Computed values

USbAsO$_{6}$ (Cm, No. 8), 1 + 1 superlattice | r2SCAN+D3(BJ) | calculated VBM–CBM gap: 1.60 eV
Hf$_{2}$Zr$_{2}$C (P4mm, No. 99), 2 + 2 superlattice | DFT-PBEsol | average DOS within approximately ±0.4 eV of the Fermi level: 1.109 states/eV per atom
MnFeIr$_{4}$Co$_{2}$ (Pmmm, No. 47), 1 + 1 superlattice | PBEsol+SOC | magnetic moment: 0.59 μ_B/atom
Ge-III | HSEsol | energy at which optical absorption first reaches 10 per micrometre: 1.465 eV | spectral reflectance at 589 nm: 56.85 % | index of refraction n for 589 nm light: 6.173 | optical extinction coefficient at a wavelength of 589 nm: 2.404 | index of refraction n for 193 nm light: 0.965 | optical extinction coefficient at a wavelength of 193 nm: 2.616 [measured: Ge (diamond, Fd-3m): refractive index = 4 (300 K)]
Ni$_{3}$C (P6$_{3}$22, No. 182) | DFT-PBEsol | formation enthalpy: 0.01 eV per atom [measured: Ni3C (R-3c): formation enthalpy = 9 kcal/mol (298 K)]
Cu$_{2}$GeSSe$_{2}$ (Cmc2$_{1}$, No. 36) | PET-OMat-S (machine-learned potential) | volume per atom: 21.0 A^3/atom
FeMoCoPt (P4/mmm, No. 123), 2 + 2 superlattice | PET-OMat-S (machine-learned potential) | formation enthalpy: -0.12 eV per atom
Cr$_{2}$Fe$_{4}$CoRu (P$\bar{4}$m2, No. 115), 1 + 1 superlattice | DFT-PBEsol (remark: doubtful: the cells may be in different spin or electronic states, so their differences needn't come from the stated change) | theoretical density: 9.295 g/cm3 | average nearest-neighbor distance: 2.449 Å | cell parameter a: 3.535 Å | c-axis lattice parameter: 6.969 Å | Co–neighbour distance averaged over the 12 closest atoms: 2.457 Å
CrMoAs$_{4}$ (P$\bar{6}$m2, No. 187), 1 + 1 superlattice | DFT-PBEsol | K$_{0}$: 113 GPa
LiTlBr$_{4}$ (C2/m, No. 12) | PET-OMat-S+D3(BJ) (machine-learned potential) | G$_{H}$: 7.94 GPa | VRH Young's modulus: 20.60 GPa | frequency of the highest optical mode at Γ in the computed cell: 269.6 cm-1 | Poisson's ratio (Voigt–Reuss–Hill average): 0.298
VCr$_{2}$ (Fd$\bar{3}$m, No. 227) | DFT-r2SCAN (remark: doubtful: two programs disagree under PBEsol) | index of refraction n for 589 nm light: 4.688 | optical extinction coefficient at a wavelength of 589 nm: 4.910 | index of refraction n for 193 nm light: 0.896
Ta$_{6}$GaPt (Pm$\bar{3}$, No. 200) | PET-OMAD-S (machine-learned potential) | G$_{H}$: 84.56 GPa | VRH Young's modulus: 222.2 GPa | C11: 374.0 GPa | C12: 111.3 GPa | C44: 62.49 GPa | frequency of the highest optical mode at Γ in the computed cell: 237.8 cm-1